At the r²SCAN level, LiMgF3 (space group R-3) shows a compression modulus of 71 GPa.
At the r²SCAN level, IrF$_{5}$ (iridium pentafluoride) (space group C222$_{1}$, #20) shows a mean atomic volume of 14 A^3/atom.
According to r²SCAN+rVV10, CsRb$_{2}$PdF$_{5}$ (space group P4/mbm, #127) has a density of 4.75 g/cm^3, a formation energy with respect to competing phases of -24 meV/atom and a cohesive energy of the solid of 3.80 eV atom⁻¹.
According to GGA-PBE, LaPtBr (space group P2$_{1}$/c, #14) has a magnetic moment of 0.0 Bohr magnetons per atom.